First-principles data

ωB97M-V/SMD//B3LYP-D4 with 12 explicit outer waters predicts that aqueous [Ag(C2O4)2(H2O)]³⁻ (tetrahedral, singlet, ligand bound by 3 carboxyl O; ligand, in any protonation state: oxalate) has a total IAO charge of the explicit outer hydration shell of -0.67 e.

ωB97M-V/SMD//B3LYP-D4 with 12 explicit outer waters gives aqueous [Y(NH2O)(H2O)6]²⁺ (dodecahedral, singlet, ligand bound by 1 O on N and 1 amine N; ligand, in any protonation state: hydroxylamine) a total IAO charge of the explicit outer hydration shell of 0.38 e.

ωB97M-V/SMD//B3LYP-D4 with 12 explicit outer waters predicts that aqueous [Mn(C10H12N2O8)(H2O)]²⁻ (pentagonal bipyramidal, sextet, ligand bound by 2 amine N and 4 carboxyl O; ligand, in any protonation state: ethylenediaminetetraacetate) has a total IAO charge of the explicit outer hydration shell of -0.72 e.

ωB97M-V/SMD//B3LYP-D4 with 12 explicit outer waters predicts that aqueous [VO(H2PO4)(H3PO4)(OH)(H2O)2]⁺ (octahedral, singlet, ligand bound by 2 phosphoryl O, protonated at phosphoryl O ×5; ligand, in any protonation state: phosphate) has a total IAO charge of the explicit outer hydration shell of 0.70 e.

ωB97M-V/SMD//B3LYP-D4 with 12 explicit outer waters gives [Ce(C$_3$H$_6$NO$_2$)(H$_2$O)$_7$]²⁺ dissolved in water (capped square antiprismatic, doublet, ligand bound by 1 amine N and 1 carboxyl O; ligand, in any protonation state: L-alaninate) a total IAO charge of the explicit outer hydration shell of 0.39 e.

ωB97M-V/SMD//B3LYP-D4 with 12 explicit outer waters gives aqueous [Mn(C2H8N2)(OH)(H2O)3]⁺ (octahedral, sextet, ligand bound by 2 amine N; ligand, in any protonation state: ethylenediamine) a total IAO charge of the explicit outer hydration shell of 0.15 e.

ωB97M-V/SMD//B3LYP-D4 with 12 explicit outer waters gives [AsO(C$_6$H$_4$O$_2$)(OH)]²⁻(aq) (trigonal pyramidal, singlet, ligand bound by 1 phenolic O; ligand, in any protonation state: catecholate) a total IAO charge of the explicit outer hydration shell of -0.74 e.

ωB97M-V/SMD//B3LYP-D4 with 12 explicit outer waters gives [La(NO$_3$)(OH)(H$_2$O)$_6$]+ (solvent: water) (dodecahedral, singlet, ligand bound by 1 O; ligand, in any protonation state: nitrate) a total IAO charge of the explicit outer hydration shell of 0.24 e.

ωB97M-V/SMD//B3LYP-D4 with 12 explicit outer waters gives [Hf(C$_2$H$_4$NO$_2$)$_2$(OH)$_3$]⁻(aq) (pentagonal bipyramidal, singlet, ligand bound by 2 amine N and 2 carboxyl O; ligand, in any protonation state: glycinate) a total IAO charge of the explicit outer hydration shell of -0.51 e.

ωB97M-V/SMD//B3LYP-D4 with 12 explicit outer waters predicts that aqueous [Zr(C3H6NO3)(OH)3(H2O)2] (capped octahedral, singlet, ligand bound by 1 amine N and 1 carboxyl O, protonated at alcohol O; ligand, in any protonation state: L-serinate) has a total IAO charge of the explicit outer hydration shell of -0.08 e.

ωB97M-V/SMD//B3LYP-D4 with 12 explicit outer waters predicts that [TeO(C$_6$H$_5$O$_7$)(OH)$_3$]²⁻(aq) (octahedral, singlet, ligand bound by 1 alcohol O and 1 carboxyl O, protonated at carboxyl O; ligand, in any protonation state: citrate) has a total IAO charge of the explicit outer hydration shell of -0.47 e.

ωB97M-V/SMD//B3LYP-D4 with 12 explicit outer waters gives [Ti(C$_2$O$_4$)$_3$]²⁻(aq) (octahedral, singlet, ligand bound by 6 carboxyl O; ligand, in any protonation state: oxalate) a total IAO charge of the explicit outer hydration shell of -0.35 e.

ωB97M-V/SMD//B3LYP-D4 with 12 explicit outer waters predicts that [Rh(C$_2$H$_3$O$_2$)(H$_2$O)$_5$]²⁺ dissolved in water (octahedral, singlet, ligand bound by 1 carboxyl O; ligand, in any protonation state: acetate) has a total IAO charge of the explicit outer hydration shell of 0.69 e.